Simulation summary

Formula	Space group	System	Theory	ΔV/V [%]
ordered CdS₀.₅Te₀.₅	R3m	at 1 GPa	GGA-PBEsol	-1.932